Computed values

When VCr2AlO6 (space group R3) is calculated with PBE (remark: not the ground state), the formation energy is -2.24 eV/atom.
We ran LDA on monoclinic C₃Si₅ (space group Cm, no. 8) (remark: doubtful: it includes the strain energy of another functional's geometry) and found that its formation energy is 0.17 eV/atom.
We ran rSCAN on rhombohedral OsNbLi₂O₆ (space group R-3, no. 148) (remark: doubtful: it includes the strain energy of another functional's geometry) and found that its formation energy is -2.14 eV/atom.
When BAlSbAs (space group P1) is calculated with PBEsol, the formation energy is 0.14 eV/atom.
When tetragonal SnS₂ (space group P4₂/mnm, no. 136) is calculated with LDA, the formation energy is -0.35 eV/atom. Experiment gives SnS2 (P-3m1) a formation enthalpy of -167 kJ/mol, or -0.577 eV/atom (298 K).
When monoclinic ZrHf₃S₅Se₃ (space group Cm, no. 8) is calculated with rev-vdW-DF2 (remark: doubtful: it includes the strain energy of another functional's geometry), the formation energy is -1.64 eV/atom.
When trigonal Cd₃S₂Te (space group P3m1, no. 156) is calculated with PET-OMAD-S (machine-learned potential), the formation energy is -0.51 eV/atom.
We ran rev-vdW-DF2 on monoclinic MoSnS₄ (space group P2/m, no. 10) and found that its formation energy is -0.55 eV/atom.